Q: What does LAK give for a sheet of In5GaTe4Se2 (remark: doubtful)?
A: The ionization potential (IP) is 5.7 eV.